formula  functional  remark  result
surface step cyclo[CCHCHCHCH]* → cyclo[CCCHCHCH]* + H* on the Ni-terminated δ-Ni₂Si(100) surface, axes b < a < c  RPBE//rev-vdW-DF2  -  activation barrier relative to the adsorbed reactant 0.81 eV
the reaction AlCl2I* → AlCl2* + I* on Al/Ir-terminated IrAl(110)  rev-vdW-DF2  this method missed its lab check  activation barrier relative to the adsorbed reactant 0.00 eV; ETS relative to the gas-phase reactant -2.71 eV